DFT results

[DFT-r2SCAN] Ga4Mg3Pt17(110) [Pmmm]: surface energy = 1.76 J/m2
[r2SCAN+rVV10] Heusler Ru2HfSn [Fm-3m], (100) surface: surface energy = 2.94 J/m2
[DFT-r2SCAN] N9Sc2Ti6W(011) [P1]: surface energy = 1.37 J/m2
[r2SCAN+rVV10] GeS2 [I212121], (112) surface: surface energy = 0.54 J/m2
[r2SCAN+rVV10] AuScSe2(01-12) [R-3m]: surface energy = 0.44 J/m2
[DFT-r2SCAN] AgGaS5Zn3(012) [P1]: surface energy = 0.46 J/m2
[DFT-r2SCAN] Se8S [C2], (110) surface: surface energy = 0.06 J/m2
[DFT-r2SCAN] CSi3Y5(10-12) [P63/mcm]: surface energy = 1.08 J/m2
[r2SCAN+rVV10] K2Te4Ti3(001) [C2/m]: surface energy = 0.24 J/m2
[r2SCAN+rVV10] CLaO7Re(10-1) [P21]: surface energy = 0.52 J/m2
[DFT-PBEsol] N12Zr11(0001) [P-3m1]: surface energy = 0.39 J/m2
[DFT-r2SCAN] BeO4Rh2(001) [Pnma]: surface energy = 1.53 J/m2
[DFT-r2SCAN] SnGe19Si12 [I-43m], (411) surface (remark: may be polar): surface energy = 1.28 J/m2
[DFT-r2SCAN] AgCu3I4(210) [Pmn21]: surface energy = 0.11 J/m2
[DFT-r2SCAN] Mg2TeS [Pnma], (110) surface: surface energy = 0.38 J/m2
[r2SCAN+rVV10] ordered PtAs0.5P1.5(01-12) [R-3] (remark: may be polar): surface energy = 2.02 J/m2
[r2SCAN+rVV10] Cd2In4Li3NaS10(100) [P21]: surface energy = 0.53 J/m2
[DFT-r2SCAN] B4Nb3Re2Ti(001) [Pmm2]: surface energy = 3.07 J/m2
[DFT-r2SCAN] CrNa3O4(101) [P-42m]: surface energy = 0.47 J/m2
[r2SCAN+rVV10] Ba2Ga6Sb2Sn9(111) [F-43m] (remark: may be polar): surface energy = 0.79 J/m2
[DFT-r2SCAN] N20TaTi8W11(10-2) [Pm]: surface energy = 2.72 J/m2
[DFT-r2SCAN] Mo3Nb2O14(100) [Pm] (remark: may be polar): surface energy = 0.89 J/m2
[DFT-r2SCAN] GeNi2PSr2(012) [P21], no spin: surface energy = 1.03 J/m2
[DFT-r2SCAN] Al3CuN5P(131) [C2221] (remark: may be polar): surface energy = 2.64 J/m2
[DFT-r2SCAN] Zr2TiSi [P42/n], (201) surface: surface energy = 1.90 J/m2
[DFT-r2SCAN] Mn2Cu2Sn3 [Pnma], (100) surface: surface energy = 0.93 J/m2
[DFT-r2SCAN] Sc2TeS2 [Immm], (103) surface: surface energy = 0.50 J/m2
[DFT-r2SCAN] O9V2Zn4(011) [P21]: surface energy = 0.81 J/m2
[DFT-r2SCAN] Cu3Mg(100) [Pm-3m]: surface energy = 1.33 J/m2
[r2SCAN+rVV10] CsZn4Ga5Te3Se9 [P1], (101) surface: surface energy = 0.54 J/m2
[DFT-r2SCAN] Ba3Ca2Ge3(021) [Cmcm]: surface energy = 0.53 J/m2
[DFT-r2SCAN] G-phase Ge7Ni16Zr6(111), no spin: surface energy = 2.14 J/m2